Simulation summary

formula & case & theory & remark & ε(+2/0) − E$_{VBM}$ (monolayer WSe$_2$) [eV] \\
\hline
an O vacancy near the interface of amorphous HfO2 on monolayer WSe2 & 6.3 Å into the amorphous HfO2 from interface 2, at a site bonded to 3 Hf & HISS & one site in one model; one charge is only metastable; the glass itself may hold the carrier; the defect moves or rebonds away from this site; not converged with the cell's size; a lower structure may be missing; the same calculation in HSE06 missed its lab check & 2.80 \\